At the HISS level, vacant O site near the junction of SiO2 with the (110) surface of Si (z = 4.7 Å into a-SiO2 (z = 0 at interface 2), bonding neighbors: 2 Si) (remark: one site in one model; shallow levels aren't counted) shows a thermodynamically stable charge state across the entire band gap of Si of 0.00 e.